Simulation summary

| Crystal | Theory | Shortest distance to an Cu atom at the transition state of the lowest-barrier hop [Å] | Δz from the clean surface's topmost atom, at the saddle point of the hop with the lowest activation energy [Å] | net Bader charge at the saddle point of the lowest-energy hopping path [e] | abs(m_s) of the adatom from Hirshfeld partitioning, saddle point of the lowest-barrier hop [μ_B] |
|---|---|---|---|---|---|
| isolated F adatom on Cu(110) | r2SCAN+rVV10 | 1.96 | 1.12 | -0.74 | 0.00 |